BLYP run on MgZn4S3Te2 (space group Imm2), +2% uniaxial strain along [100] finished: calculated smallest direct gap = 1.217 eV
DFT (r2SCAN) run on WTi5 (space group R32), on the lattice of WAl5 (remark: without LO-TO splitting) finished: highest zone-center phonon = 351 cm⁻¹
SCAN+rVV10 run on Ti-Al compound Ti3Al2 (space group R-3m) finished: formation energy = -0.36 eV per atom
DFT (r2SCAN) run on palladium germanide (Pd2Ge) (space group P4/nmm) finished: phonon-limited resistivity at 300 K = 29.0 μΩ cm